Computed values

Q: What does r²SCAN give for Au2GeSe3 (Cc)?
A: The calculated smallest direct gap is 1.140 eV.